PBEsol on HSE06 geometries run on monoclinic gallium sesquioxide, F(O)-Mg(Ga), charge +1, spin 1/2, on the O site with 3 Ga at a mean 1.91 Å and the Ga site with 6 O at a mean 2.00 Å, about C1 symmetry, nucleus: Ga with 4 O at 1.80 to 1.92 Å, 1.92 Å from the atom with the most spin (remark: the isotropic part lacks core polarization) finished: A_iso(⁶⁹Ga) = -59.1 MHz, Ga-69 dipolar hyperfine constant A_dip (A∥ = A_iso + 2A_dip) = 1.94 MHz
DD-PBE0 on HSE06 geometries run on wurtzite GaN [P63mc], Fe on Ga's site next to interstitial N, charge -1, spin 3/2, about Cs symmetry, nucleus: Ga with 4 N at 1.89 to 1.96 Å, 3.19 Å from the atom with the most spin, mean of 2 alike (remark: the isotropic part lacks core polarization) finished: A_iso(⁶⁹Ga) = 9.41 MHz, Ga-69 dipolar hyperfine constant A_dip (A∥ = A_iso + 2A_dip) = -0.53 MHz
HSE06 run on ZB gallium monoarsenide, B(Ga)-Ga(As), charge +1, spin 1/2, about Cs symmetry, nucleus: Ga with 4 As at 2.45 to 2.48 Å, 6.08 Å from the atom with the most spin, mean of 2 alike (remark: probably depends on the cell's size; the isotropic part lacks core polarization) finished: A_iso(⁶⁹Ga) = 18.1 MHz, Ga-69 dipolar hyperfine constant A_dip (A∥ = A_iso + 2A_dip) = 4.84 MHz